According to DFT-r2SCAN, AgIn6Sr [No. 123] has an elastic tensor component C11 of 57.4 GPa, an elastic tensor component C12 of 38.9 GPa, an elastic tensor component C13 of 36.6 GPa, an elastic tensor component C33 of 75.8 GPa, an elastic tensor component C44 of 15.0 GPa and an elastic tensor component C66 of 13.0 GPa.
According to DFT-r2SCAN, Pd4CuGa [Cmmm] has an elastic tensor component C44 of 90.4 GPa, an elastic tensor component C55 of 51.2 GPa and an elastic tensor component C66 of 89.1 GPa.
According to DFT-r2SCAN, YCo2RhSi2 [Imma] has an elastic tensor component C11 of 348 GPa, an elastic tensor component C12 of 113 GPa, an elastic tensor component C13 of 137 GPa, an elastic tensor component C22 of 341 GPa, an elastic tensor component C23 of 87.3 GPa and an elastic tensor component C33 of 321 GPa.
According to DFT-r2SCAN, alpha-AlHO2 has an elastic tensor component C44 of 99.6 GPa, an elastic tensor component C55 of 121 GPa and an elastic tensor component C66 of 132 GPa.
At the r²SCAN+U level, Ba2FeLaO5 [No. 14] shows an elastic tensor component C11 of 101 GPa, an elastic tensor component C12 of 36.8 GPa, an elastic tensor component C13 of 48.0 GPa, an elastic tensor component C22 of 118 GPa, an elastic tensor component C23 of 60.7 GPa and an elastic tensor component C33 of 147 GPa.
According to DFT-r2SCAN, CoHf2Sb [No. 11] has an elastic tensor component C44 of 95.8 GPa, an elastic tensor component C55 of 65.2 GPa, an elastic tensor component C66 of 82.8 GPa, an elastic tensor component C15 of -25.0 GPa, an elastic tensor component C25 of 0.7 GPa and an elastic tensor component C35 of -10.6 GPa.
At the DFT-r2SCAN level, IrSi3P3 [P1] shows an elastic tensor component C44 of 125 GPa, an elastic tensor component C55 of 130 GPa, an elastic tensor component C66 of 136 GPa, an elastic tensor component C14 of 12.6 GPa, an elastic tensor component C15 of -10.6 GPa and an elastic tensor component C16 of 13.1 GPa.
According to DFT-r2SCAN, Mn2Sc6Sn [No. 71] has an elastic tensor component C11 of 109 GPa, an elastic tensor component C12 of 36.6 GPa, an elastic tensor component C13 of 48.8 GPa, an elastic tensor component C22 of 99.2 GPa, an elastic tensor component C23 of 41.6 GPa and an elastic tensor component C33 of 99.1 GPa.
At the r²SCAN+U level, CuMnO6Sr3 [No. 15] shows an elastic tensor component C44 of 64.2 GPa, an elastic tensor component C55 of 87.4 GPa, an elastic tensor component C66 of 51.6 GPa, an elastic tensor component C15 of 13.0 GPa, an elastic tensor component C25 of -10.5 GPa and an elastic tensor component C35 of -3.2 GPa.
At the DFT-r2SCAN level, HfNZnZr [No. 63] shows an elastic tensor component C44 of 78.9 GPa, an elastic tensor component C55 of 103 GPa and an elastic tensor component C66 of 85.5 GPa.
According to DFT-r2SCAN, CsClF6 [R-3m] has an elastic tensor component C11 of 22.1 GPa, an elastic tensor component C12 of 7.5 GPa, an elastic tensor component C13 of 9.6 GPa, an elastic tensor component C33 of 21.0 GPa, an elastic tensor component C44 of 6.6 GPa and an elastic tensor component C14 of -4.1 GPa.
At the DFT-r2SCAN level, NbRuSi [No. 62] shows an elastic tensor component C11 of 369 GPa, an elastic tensor component C12 of 185 GPa, an elastic tensor component C13 of 157 GPa, an elastic tensor component C22 of 321 GPa, an elastic tensor component C23 of 197 GPa and an elastic tensor component C33 of 413 GPa.
According to DFT-r2SCAN, CaZr4Pd5 [P4/mmm] has an elastic tensor component C11 of 137 GPa, an elastic tensor component C12 of 87.5 GPa, an elastic tensor component C13 of 90.1 GPa, an elastic tensor component C33 of 157 GPa, an elastic tensor component C44 of 26.4 GPa and an elastic tensor component C66 of 42.4 GPa.
According to DFT-r2SCAN, F8SrY2 [No. 12] has an elastic tensor component C46 of -6.1 GPa.
At the DFT-r2SCAN level, BiF5Sn [No. 8] shows an elastic tensor component C11 of 58.7 GPa, an elastic tensor component C12 of 17.7 GPa, an elastic tensor component C13 of 5.8 GPa, an elastic tensor component C22 of 72.8 GPa, an elastic tensor component C23 of 10.3 GPa and an elastic tensor component C33 of 52.5 GPa.
According to r²SCAN+U, MnSc3O7 [P21] has an elastic tensor component C46 of -3.3 GPa.